DFT results

Calculations on a Ge-on-Zr substitution paired with a Si-on-Zr substitution in baddeleyite (zirconium dioxide) (charge +1, spin 1/2, about C1 symmetry, nucleus: O with 1 Si at 1.67 Å and 2 Zr at 2.44 to 2.61 Å, 2.14 Å from the atom with the most spin) with HSE06 hybrid DFT yield an isotropic ¹⁷O hyperfine coupling a of -72.8 MHz, an axial ¹⁷O hyperfine coupling b (A∥ = a + 2b) of -64.2 MHz, a quadrupole coupling eQVzz/h of ¹⁷O of 6.54 MHz, a field-gradient asymmetry η of 0.30, a net spin on the atom (in its Voronoi cell) of 0.388 electrons and a net s spin on the atom (in its PAW sphere) of 0.012 electrons.
Calculations on Tc on Hf's site in monoclinic HfO2 (space group P21/c) (charge -1, spin 1, about C1 symmetry, nucleus: O with 3 Hf at 2.12 to 2.23 Å and 1 Tc at 2.23 Å, 2.23 Å from the atom with the most spin) with PBEsol on HSE06 geometries yield an isotropic ¹⁷O hyperfine coupling a of -6.54 MHz, an axial ¹⁷O hyperfine coupling b (A∥ = a + 2b) of -2.05 MHz, a quadrupole coupling eQVzz/h of ¹⁷O of -1.64 MHz and a net spin on the atom (in its Voronoi cell) of 0.033 electrons.
Calculations on Ir on Al's site in α-Al2O3 (space group R-3c) (charge +3, spin 3/2, about C3 symmetry, nucleus: O with 4 Al at 1.78 to 1.99 Å, 3.79 Å from the atom with the most spin, mean of 3 alike) with PBEsol on HSE06 geometries yield an isotropic ¹⁷O hyperfine coupling a of -1.00 MHz, an axial ¹⁷O hyperfine coupling b (A∥ = a + 2b) of -0.86 MHz, a quadrupole coupling eQVzz/h of ¹⁷O of 2.06 MHz and a net spin on the atom (in its Voronoi cell) of 0.013 electrons.